crystal & space group & system & method & remark & result \\
\hline
orthorhombic Zn$_2$BeS$_2$Te & Imm2 & (010) facet, 7.8 Å film & HSE06@PBE & - & calculated smallest direct gap 2.478 eV \\
SnSi5 & P3m1 & (11-20) surface, 6.0 Å film, hydrogen-capped & PBEsol & - & calculated smallest direct gap 1.379 eV \\
monoclinic ZrHfCa$_2$Te$_6$ & P2$_1$/c & - & PBEsol & - & energy of formation -1.08 eV per atom \\
orthorhombic AlGaPN & Pmm2 & neutral aluminum self-interstitial, 32-atom cell & PBEsol & - & largest shift of a host atom 0.617 Å \\
trigonal WTaS$_2$Se$_2$ & P3m1 & antimony substituting for sulfur (next to 3 Ta), 1 in 8 & PBE+D3(BJ) & - & lattice constant a 3.268 Å; lattice constant c 12.73 Å; mean distance from the doped site to its 3 nearest neighbours 2.854 Å; change in volume per atom 1.794 % \\
hexagonal ordered Ge$_{0.75}$Si$_{0.25}$ & P6$_3$mc & aluminum substituting for germanium (next to 1 Ge and 3 Si), under -1.6% of biaxial strain in the (0001) plane, 4.17% Al & r2SCAN & - & calculated gap between filled and empty levels 0.000 eV \\
CoCu4 & C2/m & (100) surface, 10.9 Å film & PBEsol & - & surface energy 2.10 J/m² \\
orthorhombic CuCdGe & Ima2 & - & PET-MAD-S 1.6 (machine-learned potential) & - & shear modulus (Hill average) 20.84 GPa; Young's modulus (Hill average) 57.99 GPa \\
Co2TiSnO6 & R3 & - & rigid-ion Morse (force field) & - & bulk modulus 148 GPa \\
NaCl-type scandium antimonide & - & - & RPBE & - & density of states within about 0.2 eV of the Fermi level 0.178 states/eV per atom; mean Fermi velocity 6.573 10⁵ m/s \\
cubic PtMnSb & F$\bar{4}$3m & neutral platinum antisite on the antimony site, 24-atom cell, from the pure elements & r2SCAN & - & defect formation energy 1.69 eV \\
Mo$_2$Se$_2$TeS & - & nanosheet & r2SCAN & doubtful: it includes the strain energy of another functional's geometry & energy of formation -0.58 eV per atom \\